[PBEsol] rhombohedral C2 Hf1 Si1 [R3m], (0001) plane strained biaxially by +3%, remaining dimensions unchanged: mean in-plane stress σ∥ (positive = tensile) = 10.49 GPa
[WC] orthorhombic B6 Co1 Fe5 [Amm2], +1.2% equibiaxial strain in (100): computed E_gap = 0.0 eV
[PBEsol] rhombohedral Bi2 Co1 In2 Ni1 [R3m], +2.25% uniaxial deformation along [0001]: mean atomic volume = 21 Å3/atom
[rev-vdW-DF2] trigonal As1 Ge2 Sb1 Te5 [P3m1]: computed E_gap = 0.2 eV